Computed values

r²SCAN predicts that Si (Fd-3m) (tensile axis ∥ [221], all other σ_ij = 0) has a lowest vibrational frequency of a small supercell strained 20% in tension (rigid translations removed, imaginary shown as negative) of 3.71 THz. transition-state theory on r2SCAN+rVV10 gives a single Cu adatom at a close-packed step, with Sn in every second site of its edge, of Cu(100) (remark: this method missed its lab check on barriers; the adatom is metastable, as it's lower once it enters or rearranges the surface; the added element's arrangement is assumed) a Γ_edge per path for hops along the step foot at 25 °C of 280000 s⁻¹, a Γ_edge per path for hops along the step foot at 100 °C of 7.4e+06 s⁻¹, a Γ_edge per path for hops along the step foot at 250 °C of 3.1e+08 s⁻¹ and a Γ_edge per path for hops along the step foot at 400 °C of 2.4e+09 s⁻¹. ωB97M-V/SMD//B3LYP-D4 gives the second intermediate in the aqueous cleavage of the Ta-O bond of TaO(OH)2-OTaO(OH)2 (a cluster model of Ta2O5) by NH2OH (by its O) (3 further explicit waters, etchant at 1 mol/L, a path on which the metal first binds the new group; at this point: with the bond whole and a new group other than water on the metal) a Wiberg bond index of the Ta–O bond to the leaving group of 0.43, an intrinsic atomic orbital (IAO) charge on the Ta center of 1.89 e and a net atomic charge of the leaving O from IAO population analysis of -0.81 e. ωB97M-V/SMD//B3LYP-D4 with no outer waters gives aqueous [Mn(NH3)3(OH)(H2O)]⁺ (trigonal bipyramidal, sextet) a HOMO level of -8.652 eV, an orbital energy of the possibly diffuse LUMO of 0.621 eV, a solvation free energy (continuum model) of -329.5 kJ/mol and a dipole moment relative to the centre of mass of 11.59 D. optB88-vdW//r2SCAN+rVV10 gives the reaction [C2H3O2]* + Ru(EtCp)2 → EtCp* + [C2H3O2]Ru(EtCp) (Ru(EtCp)2 = bis(ethylcyclopentadienyl)ruthenium) at a full inhibitor layer of acetic acid (bound by AcOH + OH* → C2H3O2* + H2O; 3.4 per nm²), less one molecule per cell, on a-WO3 surface (4.1 OH nm⁻²) representing the native oxide of tungsten (cell footprint 1.46 nm²) (remark: not checked against measurements; may be too low, as electrons probably enter the slab's coarsely sampled conduction band; one patch of a glass that a learned potential made) an E(separated products) − E(separated reactants) of 2.74 eV. HSE06 + one-dimensional multiphonon theory predicts that interstitial Ti in monoclinic HfO2 (P21/c) (net spin 0 μB at charge +2 and 1 μB at charge +1) (remark: the spin is unsure; a lower electronic state was found; other routes probably dominate; depends on where the coupling is taken; such values missed their lab check badly, and real capture can be far faster) has a σ_n(T = 300 K) for direct multiphonon capture of an electron at a defect of charge +2 of 6e-19 cm², a σ_n(T = 150 K) for direct multiphonon capture of an electron at a defect of charge +2 of 6.2e-19 cm², a σ_n(T = 450 K) for direct multiphonon capture of an electron at a defect of charge +2 of 7.8e-19 cm², an electron trapping coefficient at 300 K via direct multiphonon emission, trap charge state +2 prior to capture of 5.7e-12 cm³/s and an activation energy of the electron capture cross-section near 300 K, charge state +2 of 0.01 eV. B2GP-PLYP-D3(BJ)//ωB97X-D3(BJ) gives the gas-phase dissociative ionization e⁻ + nPrCOOH → CH3CH2CH2CO2⁺ (as loosely held pieces) + H + 2 e⁻ (parent molecule: butyric acid) (remark: this method's mean absolute error is over its lab check's limit) a thermochemical onset at 0 K of 10.73 eV. rev-vdW-DF2//r2SCAN+rVV10 gives the reaction HfCl4 → HfCl3* + Cl* at a full inhibitor layer of (dimethylamino)trimethylsilane (bound by SiMe3(NMe2) → SiC5H14N* + ½ H2; 2.0 per nm²) on bare Mo(110) (1.54 nm² cell) (remark: not checked against measurements; other bonds change too; the inhibitors move aside, over an unknown barrier) an energy of the adsorbed products relative to the separated reactants of -1.56 eV. HSE06-D3//r2SCAN+rVV10 gives a substrate-free MoS2 monolayer with sulfur vacancies on 1/16 of its top-face S sites and adsorbed SiHCl3 (molecularly adsorbed at 0.72 per nm²) (remark: not checked against measurements) an electronic adsorption energy ΔE_ads, exothermic negative of -0.66 eV. RPBE//r2SCAN+rVV10 predicts that the ligand transfer F* + Si(CH3)4 → CH3* + SiF(CH3)3, which hands CH3 to a top Al atom (originally bonded to 3 O and 3 F) on fluorine-passivated α-Al2O3(0001) with 15.3 fluorine atoms per nm² (simulation cell with a 1.37 nm² cross-section parallel to the surface) (remark: not checked against measurements) has a ΔE_ads before reaction (negative if bound) of 0.16 eV and an E_rxn for the most stable form of the surface found, isolated reactants to isolated products of 1.45 eV. ωB97M-V/SMD//B3LYP-D4 predicts that rupture of the Si–O bond of Si(OH)2F-OSi(OH)3 (a molecular model of SiO2) on water attack assisted by 1,2-diaminoethane in aqueous medium (3 extra explicit H2O, [etchant] = 1 M, associative pathway) (remark: this method missed its lab check) has an overall free-energy barrier ΔG‡ (25 °C, largest climb from the reactants or any earlier minimum) of 37.4 kJ/mol, a log10 of the Eyring rate constant per bond (s⁻¹) at 25 °C and 1 M etchant of 6.2 and a per-bond log_10(k_TST/L mol⁻¹ s⁻¹) at 25 °C in the dilute limit of 9.1. r2SCAN ΔSCF on HSE06 geometries gives an O atom (bonded to 3 Al at 1.78 to 1.94 Å; 6.0 Å into the amorphous Al2O3 from the interface) in a stack of In-terminated InP(001) capped with Al2O3 (remark: atoms' shifts narrowly missed their lab check; one small model of the interface) an O 1s core-level shift with respect to the mean binding energy in the a-Al2O3 interior of 0.61 eV. r2SCAN+rVV10 gives the O3/NiSi(010) adsorption system, bare substrate, Pnma axes with b < a and b < c (molecularly adsorbed at 0.89 per nm²) (remark: not checked against measurements; the thin slab distorts; the surface is metastable, as it has a lower form; at best metastable, as a reacted form is lower in r2SCAN+rVV10) an electronic adsorption energy ΔE_ads, exothermic negative of -5.24 eV. r²SCAN predicts that an In atom (bonded to 6 O; to 5 O without the defect; 3.37 Å from the defect) at an O vacancy (charge 0; the missing O was bonded to 3 In and 1 Ga; nearest metals Ga at 1.6 Å, In at 1.8 Å, In at 2.4 Å, In at 2.7 Å and In at 3.4 Å) in amorphous multicomponent oxide with In, Ga and Zn cations in a mole ratio of 3:1:1 (remark: not checked against measurements; a learned potential made the glass; with the core hole its sign may differ) has an initial-state ΔBE(In 1s) vs. the In mean in the defect-free film of 0.17 eV and an In 1s BE shift (initial state only, same atom, defective minus pristine) of 0.03 eV. optB86b-vdW on r2SCAN geometries gives W diffusion via vacancies in CTi (Fm-3m) (Ti sublattice, paired with V_Ti, rich limits at the elemental references or the onset of spontaneous vacancy formation, other compounds not considered) (remark: the same calculation in r2SCAN missed its lab check; a lower, disordered structure isn't counted; a lower path may be missing; diffusion in real samples may be far faster) an E_a for diffusion, equilibrium c_v, Ti-rich of 10.59 eV and an E_a for diffusion, equilibrium c_v, C-rich of 9.72 eV. binary-encounter-Bethe (BEB) theory on Hartree-Fock orbitals with an ωB97M-V threshold gives gaseous [AlMe2(OiPr)]2 (name: isopropoxodimethylaluminium dimer) (remark: not checked against measurements) a Maxwellian electron-impact ionization rate coefficient at T_e = 2 eV of 5.9e-16 m³/s, a Maxwellian electron-impact ionization rate coefficient at T_e = 3 eV of 5.3e-15 m³/s, a Maxwellian electron-impact ionization rate coefficient at T_e = 5 eV of 3.9e-14 m³/s and a Maxwellian electron-impact ionization rate coefficient at T_e = 10 eV of 2.2e-13 m³/s.